First-principles data

We ran r2SCAN+rVV10 on amorphous 63Al2O3-37B2O3 (mol%) (remark: a learned potential made the glass) and found that its volumetric mass density is 2.715 g/cm^3, its Young's modulus is 111 GPa, its average number of nearest neighbors per cation is 4.03, its average bond length d_avg is 1.687 Å and its formation energy per atom (E_form) is -2.95 eV/atom.

When glassy 62SnO₂·11.7In₂O₃·21.1WO₃·5.3Al₂O₃ is calculated with r2SCAN+rVV10 (remark: a learned potential made the glass), the volumetric mass density is 6.504 g/cm^3, the Young's modulus is 113 GPa, the average number of nearest neighbors per cation is 5.64, the average bond length d_avg is 2.032 Å and the formation energy per atom (E_form) is -1.97 eV/atom.

We ran r2SCAN with HSE06's shift on glassy 39SnO₂·35.2GeO₂·13.8In₂O₃·11.9Ga₂O₃ (remark: a learned potential made the glass) and found that its refractive index (633 nm) is 1.975.

When amorphous Hf oxynitride with 50% N is calculated with DFT-r2SCAN (remark: a learned potential made the glass), the ε_s is 24.5.

When glassy 65.8SiO₂·24.8La₂O₃·9.4Al₂O₃ is calculated with DFT-HSE06 (remark: a learned potential made the glass), the calculated electronic gap counting tail states is 5.72 eV.

When glassy 31In₂O₃·36.6SnO₂·22.5ZnO·9.9Al₂O₃ is calculated with DFT-r2SCAN (remark: a learned potential made the glass), the ε_s is 14.5.

We ran r2SCAN with HSE06's shift on glassy 47ZnO·33SnO₂·20WO₃ (remark: a learned potential made the glass) and found that its calculated optical band gap E_g from the Tauc plot is 3.26 eV and its refractive index (633 nm) is 2.029.

When glassy 85.1SnO₂·14.9Ga₂O₃ is calculated with r2SCAN with HSE06's shift (remark: a learned potential made the glass), the refractive index (633 nm) is 2.046.